PtNbS2TeSe (P1, No. 1); HSE06+D3(BJ) (remark: doubtful: it includes the strain energy of another functional's geometry); energy of mixing ΔE_mix (reference states: NbPtS2Se2 and NbPtS2Te2, both in space group Cm) 4.519 meV/atom
Pt2Nb2S4TeSe3 (P1, No. 1); PET-OMAD-S (machine-learned potential) (remark: doubtful: it includes the strain energy of another functional's geometry); energy of mixing ΔE_mix (reference states: NbPtS2Se2 and NbPtS2Te2, both in space group Cm) -6.213 meV/atom